Computed values

Formula  Symmetry  Method  Result
NiSn4  Ccce  r²SCAN  B0 60 GPa
CdSiSb2  I-42d  r2SCAN+rVV10  modulus of rigidity 25.8 GPa; elastic modulus 66.7 GPa; ν 0.29; mass density 5.33 g cm⁻³; bulk modulus 53.5 GPa; elastic anisotropy index Aᵁ 0.67
Rb3Ho2YS6  C2/m  r2SCAN+rVV10  energy separation ΔE to the next valence band 0.00 eV
BaZn2GaAl  I4mm  r²SCAN  imaginary part of the dielectric constant due to interband transitions at 3 eV 15; imaginary part of the dielectric constant due to interband transitions at 5 eV 4.3
Ag6ZnSb  P4/mmm  r²SCAN  CIE L* 88; CIELAB a* 2; color parameter b* 12; colour coordinate C* (CIELAB) 12
Sr2YPdO6  Fm-3m  r²SCAN  maximum oxygen nuclear quadrupole resonance (NQR) frequency 1.66 MHz
NaEr(SO4)2  P21/m  r²SCAN  sodium electric field gradient (Vzz) -1.40 ×10²¹ V/m²; asymmetry parameter η of the Na EFG tensor 0.84; unsigned quadrupole coupling constant (QCC) of Na 3.51 MHz; maximum sodium nuclear quadrupole resonance (NQR) frequency 1.95 MHz
Ti3PdAu  I4mm  r²SCAN  fractional change in magnetic moment per fractional change in volume 1.13; bulk modulus 139 GPa
CeAl4  I4/mmm  r²SCAN  unscreened Drude plasma energy 4.52 eV; first (lowest) plasmon energy 13.81 eV; solar-weighted absorptance of an optically thick sample 37 %; visible light transmittance of a 10 nm film 16 %; spectral width of the indefinite-permittivity range 0.00 eV; average interband ε₂ between 800 and 2500 nm 44
PdGa3  Cmcm  r²SCAN  ratio of absorption cross-section to particle volume for a small sphere suspended in water at wavelengths of 400 to 700 nm 8.9 μm²/μm³; ratio of absorption cross-section to particle volume for a small sphere suspended in water at wavelengths of 700 to 1350 nm 3.2 μm²/μm³
Hf2CoCuGe2  P3m1  r²SCAN  Hf 5d contribution to N(EF) in states per eV per Hf atom 0.14; Co 3d contribution to N(EF) in states per eV per Co atom 0.27; Cu 3d contribution to N(EF) in states per eV per Cu atom 0.019; Ge 4s contribution to N(EF) in states per eV per Ge atom 0.003; Ge 4p contribution to N(EF) in states per eV per Ge atom 0.035
Ce2AmBi3  P-3m1  r2SCAN+rVV10  CIE L* 68; CIELAB a* 0.00; color parameter b* 3; colour coordinate C* (CIELAB) 3
Ba3In3Sn8  Immm  r²SCAN  D(EF) 0.37 per eV per atom
K3CmV2O8  P21/m  r²SCAN  average volume of potassium atoms by Bader partitioning 19.0 Å3; mean atomic basin volume of curium from Bader analysis 17.0 Å3; average volume of vanadium atoms by Bader partitioning 7.4 Å3; average volume of oxygen atoms by Bader partitioning 16.4 Å3
V5CrRu6  Cmmm  r²SCAN  plasma frequency ωp 4.06 eV; square root of the mean-square Fermi velocity 3.21 ×10⁵ m/s; product of resistivity and mean free path 11.4 ×10⁻¹⁶ Ω m²; lowest Drude plasma frequency 3.75 eV; largest principal value of ωp 4.34 eV; ρλ product along the best axis 9.77 ×10⁻¹⁶ Ω m²
C4H14CaN2O7  P-1  r2SCAN+rVV10  conduction-band density-of-states effective mass 4.6 m_0; effective conduction band density of states (300 K) 2.5e+20 cm^-3; energy separation to the next conduction band 0.32 eV; effective mass (holes) 3.0 m_0; valence band DOS mass 5.3 m_0; Nv at room temperature 3e+20 cm^-3